First-principles data

At the DFT-r2SCAN level, CuZn2AlS4 (I-4) shows a conduction-band effective mass of 0.22 mₑ. According to TASK, filled beta-cristobalite-type CsTaN$_{2}$ (Fd-3m, #227) has a conduction-band effective mass of 0.38 mₑ.